HSE06 run on RbSnInBr4Cl2 [C2] (remark: doubtful: the cell and its end members may not have kept one structure) finished: excess enthalpy over a mechanical mixture of P312 RbSnInCl6 and P312 RbSnInBr6 = 0.400 meV/atom